Cu4PbGeS4Se2 (space group No. 8)
functional: r2SCAN+rVV10
formation energy: -0.37 eV/atom

CoPtO3 (space group No. 65)
functional: vdW-DF
DOS within ~0.4 eV of E_F: 0.491 states/eV per atom
spin polarization ratio near the Fermi energy: -65.93 %
maximum site-projected spin moment: 2.543 μB

PbGeTe6 (space group No. 123)
functional: PBEsol
DOS within ~0.4 eV of E_F: 0.432 states/eV per atom
mixing enthalpy with respect to P4/mmm PbTe3 and P4/mmm GeTe3: 14.52 meV/atom

HoCr6Ge6 (space group No. 191), point defect Si_Ge (site 2 of 3), dopant: Si, 16.7%
functional: BEEF-vdW
DOS within ~0.4 eV of E_F: 0.969 states/eV per atom
spin polarization ratio near the Fermi energy: -20.51 %
M_tot per cell: 3.837 μB
maximum site-projected spin moment: 3.544 μB